{"formula": "hydroxylated monoclinic HfO₂(1̄11) slab carrying 2.3 terminal OH groups, 2.3 bridging OH groups and 2.3 H₂O molecules per square nanometer of surface", "case": "surface Hf atom (bonded to 6 O, and to N of the adsorbate; 1.9 Å below the adsorbate-free surface's top heavy atom) beside reacted Hf(NMe2)4 (split into C6H19HfN3 (with H from the slab, on Hf and O) and C2H7N (with H from the slab, with no bond to the surface)), surface coverage 0.76 nm⁻²", "xc": "r2SCAN ΔSCF on r2SCAN+rVV10 geometries", "remark": "its lab check passed, but had no case like this; other products may be lower; less sure for a transition metal in a compound", "Hf 4f7/2 chemical shift referenced to the substrate's own Hf 4f7/2 line [eV]": -0.07, "Hf 4f7/2 CLS in the initial-state approximation, relative to the substrate peak [eV]": -0.04, "screening component of the substrate-referenced hafnium 4f7/2 binding-energy shift [eV]": -0.03}